Computed values

crystal, space group, case, functional, result
Cd4HgSSe4, R3m, under biaxial strain of +1.6% in the (0001) plane, PET-MAD-S 1.6 (machine-learned potential), E_strained − E_unstrained 3.712 meV per atom; average in-plane stress (tensile positive) 1.310 GPa
ZrRuFeSn, F-43m, "+2.4% uniaxial strain along [110], other dimensions held", MACE-MPA-0 (machine-learned potential), E_strained − E_unstrained 8.194 meV per atom; stress along the uniaxial loading direction (positive for tension) 6.500 GPa